* rhombohedral Bi₂Te₃ (R3̄m): DFT-HSE06 computed least direct gap 0.86 eV [experimental value: smallest direct gap 0.18 eV]
* monoclinic sodium platinum oxide (Na₂PtO₃) (C2/m): DFT-HSE06 computed least direct gap 3.44 eV
* orthorhombic iron oxide (Fe₂O₃) (Pmma): r2SCAN+U computed least direct gap 1.47 eV [experimental value: Fe2O3 (corundum, R-3c): smallest direct gap 2.58 eV (photoelectrochemical spectral response)]
* Rb3ZrBBr10 (R3m): DFT-r2SCAN computed least direct gap 3.07 eV
* monoclinic potassium ytterbium vanadium oxide (KYbV₂O₇) (C2): DFT-r2SCAN computed least direct gap 0.95 eV
* trigonal cesium lithium cobalt chloride (Cs₂LiCoCl₆) (P3̄m1): DFT-HSE06 computed least direct gap 3.66 eV
* anti-Ruddlesden-Popper Ba₄Sb₂O (I4/mmm): DFT-HSE06 computed least direct gap 1.16 eV
* tetragonal ordered K₀.₅Li₀.₅F (P4/mmm): DFT-HSE06 computed least direct gap 7.75 eV